Crystal, Space group, Case, Method, Remark, Result
reaction Ni(iPr-amd)2(g) + Al(CH3CH(CH2)CH3)3(g) → NiAl(s) + HiPr-amd(g) + 2 CH3C(CH2)CH3(g) + CH3CHCH2(g) + 2 CH3CCH(g) + CH3CN(g) + HCN(g) + 9/2 H2(g), -, "HiPr-amd: N,N'-diisopropylacetamidine, iPr-amd: N,N'-diisopropylacetamidinate", optB88-vdW//rev-vdW-DF2, "this method missed its lab check, putting depositions too far uphill", reaction energy (electronic) 8.34 eV; reaction free energy at 200 °C with each gas at 1 bar -0.86 eV; reaction free energy at 300 °C with each gas at 1 bar -2.47 eV; reaction free energy at 400 °C with each gas at 1 bar -4.08 eV
TiN(001)/amorphous HfO₂/TiN(001), -, Ti atom (bonded to 5 N at 1.98 to 2.17 Å and 1 F at 2.03 Å; bonded to the added F; in the electrode's outer plane) at interstitial F (1.7 Å into the amorphous HfO2 from the electrode's outer plane) in a stack, LAK ΔSCF on r2SCAN geometries, "atoms' shifts narrowly missed their lab check; one small model of the interface; the stack has a lower, rebuilt form; includes a wider rearrangement of the stack; atoms move off their sites", Ti 2p core-level shift (CLS) referenced to the same atom in the defect-free cell -0.06 eV
monoclinic hafnia, -, "carbon–yttrium complex (C_O–Y_Hf), charge +3, on the O site with 3 Hf at 2.04 to 2.14 Å, atom: Y with 6 O at 2.15 to 2.35 Å and 1 C at 2.70 Å, part of the defect", r2SCAN ΔSCF, "such values missed their lab check, which had only other elements", Y 3d BE shift referenced to the yttrium-on-hafnium defect with charge -1 1.42 eV; initial-state Y 3d binding-energy shift with respect to the Y_Hf defect with charge -1 1.47 eV; Y 3d XPS shift due to final-state effects (referenced to yttrium substituting for hafnium in the -1 charge state) -0.05 eV
amorphous SiO2 with 4.1 OH per nm², -, "band of the skeletal bend at C bonded to three C and Ru (mixed with the antisymmetric Ru-C stretch of CH bonded to two C and Ru; one mode per cell) at the reacting site before the step O-H* + O-Ru(EtCp)* → (O)2Ru* + EtCpH (earlier: Ru(EtCp)(dmpd) binds at O-H and loses dmpd as Hdmpd; dmpd = 2,4-dimethylpentadienyl), 1.5 nm² cell", PBEsol, "not checked against measurements; one small patch, and a learned potential made the glass", I_IR per cell (E ⊥ surface) 0.1 km/mol
sapphire (aluminum oxide), -, "platinum substitutional on aluminum, charge +2, spin 1/2, about C1 symmetry, nucleus: O with 4 Al at 1.85 to 2.00 Å, 3.49 Å from the atom with the most spin", PBEsol on HSE06 geometries, -, a_iso(¹⁷O) -2.26 MHz; uniaxial hyperfine constant b of the oxygen-17 nucleus (A∥ = a + 2b) -6.77 MHz; electric quadrupole interaction constant eQV_zz/h of O-17 1.74 MHz; N↑ − N↓ in the atom's Voronoi cell 0.041 electrons
"amorphous Si₂N₂O slab with 1.7 NH₂/nm², 3.4 OH/nm² and 3.4 NH/nm² on its surface", -, "Cl atom (bonded to Al; accepting 2 H bonds from O) of intact adsorbed AlMe2Cl, adsorbed at an areal density of 0.85/nm²", r2SCAN on r2SCAN+rVV10 geometries, "one small patch, and a learned potential made the glass; the surface is metastable, as it has a lower form", Q_Bader of Cl (ground state) -0.81 e; Bader charge of Cl with the core hole (hole charge included) 0.00 e; gain in QTAIM electron population of the adsorbate due to the core hole (exaggerates the charge transfer) 0.11
reaction Ir(C2H4)2(Cp)* → Ir(C2H4)2* + (Cp)* on Si-terminated IrSi(011) (axes b < a < c), -, -, rev-vdW-DF2, "the barrier may be far too high, as the path may not begin at the reactant's lowest pose; DFT didn't follow the whole path", "Ir-C bond length in the transition state (breaking bond) 2.23 Å; absolute value of the transition-state imaginary frequency, frozen slab 27 cm-1; transition-state net Bader charge of the adsorbate -0.86 e; ZPE correction to the forward barrier -0.05 eV"
SiO₂ glass with six Si atoms per OH group (represented by Si₃₆O₇₅H₆), -, "one Cl2 molecule, static structure, most stable location in one simulation box, center-to-nearest-atom distance in undisturbed glass: 3.11 Å, shortest contact: Cl···O 2.66 Å", r2SCAN+rVV10, the glass is a bond-switching model, Bader charge q_mol of the molecule -0.01 e; intramolecular bond distance 1.985 Å; maximum displacement d_max of any glass atom 0.12 Å; E_strain (glass) 0.04 eV
"bare Si(111), with adatoms and rest atoms (2×2)", -, "surface Si atom (bonded to 3 Si, and to C of the adsorbate; 0.2 Å above the adsorbate-free surface's top heavy atom) beside reacted GaMe3 (split into C2H6Ga (on Si) and CH3 (on Si)), coverage 0.65 per nm²", r2SCAN ΔSCF on r2SCAN+rVV10 geometries, "its lab check passed, but had no case like this; the real surface's full reconstruction is left out; other products may be lower", BE(Si 2p3/2) relative to E_vac of the surface prior to adsorption (single-line experimental calibration) 104.63 eV; Si 2p3/2 CLS relative to the substrate component 0.55 eV; initial-state part of BE(Si 2p3/2) − BE(substrate Si 2p3/2) 0.53 eV; relaxation contribution to the Si 2p3/2 chemical shift with respect to the substrate peak 0.02 eV
monoclinic gallium(III) oxide, -, "cadmium substitutional on gallium, lowest-energy configuration for each charge state", r2SCAN, the supercell may bias an open shell's anisotropy; not checked against measurements, "slope of defect formation energy vs. (001) biaxial tensile strain, charge state +1, Fermi level at VBM -125 meV/%; strain derivative of the defect formation energy under uniaxial tension along [100], charge state +1, Fermi level at the VBM -9 meV/%"
low-density a-InGaZnO₄ (ρ = 4.75 g/cm³), -, "O atom (neighbours Zn at 1.98 Å (which has 4 O), Zn at 1.99 Å (4 O), Zn at 2.02 Å (4 O), In at 2.07 Å (5 O)), pristine structure from quench run 5, 1 eV line broadening, absolute energy scale set by the measured peak of ZnO", r2SCAN with half a core hole, not checked against measurements; a learned potential made the glass, maximum cross-section σ_max of the 1st of 2 O K-edge absorption peaks 1.38 Mb; O K-edge absorption cross section at the 2nd of 2 peaks 0.69 Mb
bare TiN(100), -, "intact adsorbed TiBr4, coverage 0.86 per nm²", r2SCAN on r2SCAN+rVV10 geometries, -, surface work function in the presence of the adsorbate 4.04 eV
Ta (tantalum), No. 229, "S–vacancy complex, equilibrated vacancies, P_S₂ = 1 bar, provided no compound phase forms", PBEsol on rescaled r2SCAN geometries, "not checked against measurements; beyond the dilute limit, so only a formal value", log₁₀ solubility of S (S/host atomic ratio) at 100 °C 5.3; log₁₀ solubility of S (S/host atomic ratio) at 400 °C 1.3; log₁₀ solubility of S (S/host atomic ratio) at 800 °C -0.5
Ni₂Si (dinickel silicide), No. 62, "suspended (100)-oriented film, 0.74 nm in thickness,, 18 atomic planes, both surfaces truncated at the Ni plane 0.63 Å above the next Ni plane, current in the [001] direction at 300 K", RPBE on rescaled r2SCAN geometries, not checked against measurements, Sharvin conductance per width G_Sh/W at a Fermi-level offset of -0.2 eV 4.87 G₀/nm; Sharvin conductance per width G_Sh/W at a Fermi-level offset of -0.1 eV 5.11 G₀/nm; Sharvin conductance per width G_Sh/W at a Fermi-level offset of +0.1 eV 4.80 G₀/nm; Sharvin conductance per width G_Sh/W at a Fermi-level offset of +0.2 eV 4.65 G₀/nm
reactant complex of the gas-phase ligand exchange TiCpCl3 + Zn(C2H5)2 → Ti(C2H5)CpCl2 + Zn(C2H5)Cl, -, multiplicity: singlet, ωB97M-V//ωB97X-D3(BJ), not checked against measurements, ΔH_298 with respect to the isolated reactants -30.3 kJ/mol
polar orthorhombic (Pca21) HfO2 with La on 6.25% of the cation sites and H on 3.12% of the anion sites, -, "stress-free, one quasi-random Hf30La2O62H2 cell, single domain, axis 1 the long one and 3 along the polarization as counted from fluorite", r2SCAN, not checked against measurements, elastic stiffness constant C11 349 GPa; elastic stiffness constant C22 384 GPa; elastic stiffness constant C33 379 GPa; elastic stiffness constant C23 128 GPa; elastic stiffness constant C13 102 GPa; elastic stiffness constant C12 137 GPa
isolated B atom adsorbed on the basal plane of single-layer 1T-ZrS₂, -, -, transition-state theory on r2SCAN+rVV10, this method missed its lab check on barriers; may depend on the cell and k-mesh, single-path hopping rate in the most favourable direction at 25 °C 14000 s⁻¹; single-path hopping rate in the most favourable direction at 100 °C 870000 s⁻¹; single-path hopping rate in the most favourable direction at 250 °C 9.3e+07 s⁻¹; single-path hopping rate in the most favourable direction at 400 °C 1.2e+09 s⁻¹
"(V_O + F) complex near the SiO₂/Si₀.₅Ge₀.₅(001) interface, Si₀.₅Ge₀.₅ relaxed", -, "a-SiO₂ side of interface 1, d = 0.0 Å", HISS, one site in one model; its depth differs with its charge; not checked against measurements, "F binding energy at fixed charge state q = 0 (free-atom reference, positive = bound) 3.76 eV; F binding energy at fixed charge state q = -1 (free-atom reference, positive = bound) 6.76 eV; E_bind(F) (isolated-atom reference, exothermic positive, E_F = E_CBM of Si₀.₅Ge₀.₅) 4.16 eV"
Ar at the fcc Cu Σ5 (310)[001] symmetric tilt GB, -, solute concentration at the boundary of 1 atom/0.81 nm², r2SCAN, only its sign was checked against measurements, "solute-induced change in the work of separation per solute atom in the Rice-Wang model, solute staying where cleavage leaves it (negative = embrittling) -3.80 eV; ΔW_sep per unit area, no solute redistribution after cleavage -0.75 J/m2"
an extra Be atom in amorphous WSi2, -, "relaxed from the largest voids, mean over sites", PBEsol on r2SCAN geometries, the same calculation in r2SCAN missed its lab check; a learned potential made the glass; the glass settled further at some sites; single hops understate the barrier to diffusion, "E_m of the easiest single hop 0.69 eV; dissolution energy at the saddle point of the lowest-barrier hop, relative to bulk Be 0.56 eV"
HfZrO₄ (HZO), No. 7, "strontium–hydrogen complex (Sr_Hf–Hᵢ), atomically ordered alloy, global-minimum geometry for each charge state q", HSE06, not checked against measurements, "lowest principal value of the defect elastic dipole, q = -1, Fermi energy at the valence-band maximum (expansion positive) 15.6 eV; median eigenvalue of P_ij for q = -1 and E_F = E_v (positive = lattice expansion) 22.2 eV; largest elastic dipole eigenvalue at charge -1, Fermi energy at the valence-band maximum (positive if the lattice expands) 23.1 eV"
InSb (indium antimonide), -, lithium in an interstitial position, HSE06 + a hydrogenic model with r2SCAN's band mass, "an unsure finite-size correction; a lower state may be missing; spin-orbit coupling matters here, and is left out; this method missed its lab check", trap level E_t − E_v (+1/0) 0.36 eV; trap depth E_c − E_t (+1/0) 0.00 eV
gaseous ScBr2(NH2), -, name: amidodibromoscandium, binary-encounter-Bethe (BEB) theory on G0W0 levels//ωB97X-D3(BJ), not checked against measurements, total electron-impact ionization cross section at 100 eV 14.3 Å²; total electron-impact ionization cross section at 200 eV 10.9 Å²; total electron-impact ionization cross section at 500 eV 6.25 Å²; total electron-impact ionization cross section at 1000 eV 3.75 Å²
isolated Ag atom adsorbed on the basal plane of single-layer 1T-SnS₂, -, -, rev-vdW-DF2, the same calculation in r2SCAN+rVV10 missed its lab check on metal adatoms, adsorption energy relative to the free atom (negative = bound) -1.704 eV